DFT results

amorphous HfO2 on monolayer MoS2, O atom (bonded to 4 Hf at 2.06 to 2.30 Å; 5.9 Å into the amorphous HfO2 from the interface) in a stack by HSE06 on HSE06+D3(BJ) geometries (remark: one small model of the interface) -> ground-state O partial charge from intrinsic atomic orbitals -0.76 e
GaSb, germanium substituting for gallium (Ge_Ga), charge state +1, free-carrier scattering neglected, defect concentration 1 × 10²⁰ cm⁻³ by PBEsol (partly with r2SCAN force constants) + T-matrix and Boltzmann transport (remark: the same calculation in r2SCAN missed its lab check on dopants that give free carriers; the change in the bonds probably reaches beyond the atoms calculated; the host's gap nearly or wholly closes in this functional) -> mean rate of pure mass-difference scattering of phonons by defects at 0.5 THz 4.1e-05 ns⁻¹, mean rate of pure mass-difference scattering of phonons by defects at 1 THz 0.0012 ns⁻¹, mean rate of pure mass-difference scattering of phonons by defects at 1.5 THz 0.027 ns⁻¹, mean rate of pure mass-difference scattering of phonons by defects at 2 THz 0.031 ns⁻¹, mean rate of pure mass-difference scattering of phonons by defects at 3 THz 0.0049 ns⁻¹